Calculated properties

Formula & Space group & Functional & Result \\
\hline
Ca2Bi2O2Se3 & C2/m, No. 12 & r2SCAN & mean Bader charge (Ca) 1.58 e; mean Bader charge (Bi) 1.33 e; mean Bader charge (O) -1.35 e; mean Bader charge (Se) -1.05 e \\
KCuPdO2 & Imma, No. 74 & r2SCAN & mean Bader charge (K) 0.82 e; mean Bader charge (Cu) 0.53 e; mean Bader charge (Pd) 0.73 e; mean Bader charge (O) -1.04 e \\
NiMn2Te6 & P-31m & r2SCAN+rVV10 & mean Bader charge (Ni) 0.16 e; mean Bader charge (Mn) 0.83 e; mean Bader charge (Te) -0.30 e \\
SrCo3P2 & C2/m, No. 12 & r2SCAN & mean Bader charge (Sr) 1.35 e; mean Bader charge (Co) 0.08 e; mean Bader charge (P) -0.80 e \\
Pr3Si2S8Br & C2/c & r2SCAN & mean Bader charge (Pr) 2.03 e; mean Bader charge (Si) 2.73 e; mean Bader charge (S) -1.36 e; mean Bader charge (Br) -0.71 e \\
Cs2Cu3TiF12 & P2_1/c, No. 14 & r2SCAN+U & mean Bader charge (Cs) 0.95 e; mean Bader charge (Cu) 1.45 e; mean Bader charge (Ti) 2.58 e; mean Bader charge (F) -0.74 e \\
CaMgGa & P-62m, No. 189 & r2SCAN & mean Bader charge (Ca) 1.32 e; mean Bader charge (Mg) 1.24 e; mean Bader charge (Ga) -2.56 e \\
BaLaAgTeS2 & Cmcm & r2SCAN+rVV10 & mean Bader charge (Ag) 0.09 e; mean Bader charge (Ba) 1.48 e; mean Bader charge (La) 1.86 e; mean Bader charge (Te) -0.96 e; mean Bader charge (S) -1.23 e \\